r2SCAN meta-GGA predicts that Ca4AsSbO (I4mm) has a volume of 24.3 Å³/atom. r2SCAN+D4 gives BaAl2S4 (Cccm) a hole mass (harmonic mean over directions) of 0.874 m_e. PBEsol on HSE06 bands + spin-orbit coupling predicts that γ-P3N5 (-1% uniaxial deformation along [100]) (remark: doubtful) has an electron mobility at 300 K (mean over directions) of 42.96 cm²/(V s), an electron mobility at 300 K (along the stress) of 56.21 cm²/(V s), an electron mobility at 300 K (across the stress, on average) of 36.34 cm²/(V s), a hole mobility at 300 K (mean over directions) of 34.23 cm²/(V s) and a hole mobility at 300 K (across the stress, on average) of 43.59 cm²/(V s). GFN1-xTB (tight binding) gives PbSi7C8 (F-43m) a calculated smallest direct gap of 1.835 eV.